DFT results

With GFN1-xTB (tight binding), we obtain for CuAu-ordered GaAs0.5P0.5 a mixing energy relative to GaAs and GaP in the F-43m structure of -20.53 meV/atom.